1. C2H4N2S2 in P2_1/c, #14, at a pressure of 4 GPa: G0W0+BSE lowest direct exciton binding energy 1.012 eV, real part of the complex refractive index at 589 nm with excitonic effects 2.332
2. MgLa2TiO6 in R-3, on the lattice of MgLa2SnO6: HSE06+BSE (remark: doubtful) lowest direct exciton binding energy 0.736 eV, E_opt (first bright exciton) 4.158 eV, real part of the complex refractive index at 589 nm with excitonic effects 2.280
3. magnesium metaphosphate in P-31m, #162, using the MgAs2O6 cell parameters: HSE06+BSE lowest direct exciton binding energy 0.584 eV, E_opt (first bright exciton) 5.383 eV, real part of the complex refractive index at 589 nm with excitonic effects 1.810 [expt.: unstrained MgP2O6 (amorphous): refractive index 1.4974 (at 546.1 nm)]
4. C2H3AgClN in P2_1/m, #11: HSE06+BSE lowest direct exciton binding energy 1.139 eV, E_opt (first bright exciton) 3.248 eV, photon energy at which the absorption coefficient reaches 10 μm⁻¹ 3.164 eV, power reflection coefficient at 589 nm 11.11 %, refractive index at 589 nm 2.000
5. cubic potassium manganese trichloride, under biaxial strain of -3% in the (111) plane, other dimensions fixed: G0W0+BSE lowest direct exciton binding energy 1.111 eV, E_opt (first bright exciton) 5.877 eV, real part of the complex refractive index at 589 nm with excitonic effects 1.723
6. Ca2BiPO6 in Cmc2_1, #36: HSE06+BSE lowest direct exciton binding energy 1.041 eV, E_opt (first bright exciton) 3.927 eV, real part of the complex refractive index at 589 nm with excitonic effects 2.004
7. MgGeO3 in P21/m, +3% uniaxial strain along [010], other dimensions held: HSE06+BSE lowest direct exciton binding energy 0.716 eV, E_opt (first bright exciton) 4.349 eV, real part of the complex refractive index at 589 nm with excitonic effects 1.815 [expt.: unstrained MgGeO3 (phase not stated): refractive index 1.759 (at 589 nm, greatest principal value)]
8. CdI2-type ytterbium diiodide in P-3m1, #164: HSE06+BSE lowest direct exciton binding energy 0.771 eV, E_opt (first bright exciton) 4.546 eV, real part of the complex refractive index at 589 nm with excitonic effects 2.133
9. H8TiN2F6 in P-3m1, #164, at a pressure of 2 GPa: HSE06+BSE lowest direct exciton binding energy 3.386 eV, E_opt (first bright exciton) 4.913 eV, photon energy at which the absorption coefficient reaches 10 μm⁻¹ 4.848 eV, power reflection coefficient at 589 nm 5.591 %, refractive index at 589 nm 1.619
10. NaBrF2 in R-3m, #166: HSE06+BSE lowest direct exciton binding energy 2.726 eV
11. Tl2SnF2Cl4 in C2/m, #12: HSE06+BSE lowest direct exciton binding energy 0.945 eV, real part of the complex refractive index at 589 nm with excitonic effects 2.132
12. Cs2TlPO4 in Imm2, #44: G0W0+BSE lowest direct exciton binding energy 0.960 eV, E_opt (first bright exciton) 4.566 eV, photon energy at which the absorption coefficient reaches 10 μm⁻¹ 4.432 eV, power reflection coefficient at 589 nm 9.046 %, refractive index at 589 nm 1.860